Computed values

formula  space group  method  result
Sc-Ni-Rh-In compound ScNiRh4In2  P4/mmm  DFT (r2SCAN)  nearest neighbours (Ni–Rh) 2.67 Å; nearest neighbours (Rh–In) 2.67 Å; nearest neighbours (Sc–Rh) 2.76 Å
Y-Ag-Zn compound YAg2Zn5  Immm  DFT (r2SCAN)  plasma frequency 5.66 eV; rms Fermi velocity 7.79 ×10⁵ m/s; resistivity times mean free path 12.7 ×10⁻¹⁶ Ω m²; lowest plasma frequency 4.68 eV; highest plasma frequency 6.51 eV; resistivity times mean free path along best axis 10.1 ×10⁻¹⁶ Ω m²
C22H26Br2CuN2O4  P-1  r²SCAN+rVV10  nearest neighbours (C–Br) 1.90 Å
Hf2ZrAs  Cmcm  DFT (r2SCAN)  mean Bader basin volume (Hf) 20.0 Å³; mean Bader basin volume (Zr) 18.0 Å³; mean Bader basin volume (As) 23.4 Å³
Ni-Pd-Cu-Ga compound NiPdCuGa  F-43m  DFT (r2SCAN)  interband ε2 (0.5 eV) 38; interband ε2 (0.75 eV) 20; interband ε2 (1 eV) 14; interband ε2 (1.25 eV) 17; interband ε2 (1.5 eV) 15; interband ε2 (2 eV) 15
Fe-Pt compound Fe5Pt4  I4/mmm  DFT (r2SCAN)  reflectance (450 nm) 62 %; reflectance (550 nm) 61 %; reflectance (633 nm) 61 %; reflectance (650 nm) 60 %
MnTh3N6  Cmc21  hybrid DFT (HSE06)  calculated band gap 0.64 eV
Ca6Ge2O  Fm-3m  DFT (r2SCAN)  mean electron mass 0.19 m_e
Hf3Co2Ir  Cmmm  DFT (r2SCAN)  resistivity times mean free path along worst axis 21.8 ×10⁻¹⁶ Ω m²; spin polarisation of current 39 %
Y3GaSe6 (yttrium gallium selenide)  Cmc2_1  r²SCAN+rVV10  energy above hull 10 meV/atom; cohesive energy 5.03 eV/atom; density 5.22 g/cm³
Eu2SnBr6 (europium tin bromide)  R-3m  hybrid DFT (HSE06)  calculated band gap 1.71 eV
Ba-Sr-Ca compound Ba3Sr2Ca4  C2/m  DFT (r2SCAN)  states at the Fermi level 0.84 per eV per atom